DFT results

Calculations on the etch step H2O2(g) → H2O (near the surface, with no covalent bond to it) + O (on the site's neighbour Si and a further C), with the surface's Si-C parted (the first reaction of H2O2 near the C-Si back bond of (*Si)3CH) on 4H-SiC(000-1), with one H on each top C atom (0.98 nm² cell) with r2SCAN+rVV10 (remark: a structure isn't fully relaxed; on the hexagonally stacked one of this polytype's two terraces) yield a scissile O–O bond length in the transition-state geometry of 2.05 Å and a lower limit of the transition-state imaginary vibrational frequency of 603 cm-1.